{"formula": "Zr3VO", "sg": "Pm-3m", "xc": "PBEsol+U", "density of states within about 0.2 eV of the Fermi energy [states/eV per atom]": 0.906, "Voigt–Reuss–Hill shear modulus [GPa]": 64.28, "isotropic Young's modulus in the Voigt–Reuss–Hill (VRH) scheme [GPa]": 168.8, "C11 [GPa]": 229.7, "C12 [GPa]": 110.8, "C44 [GPa]": 67.70}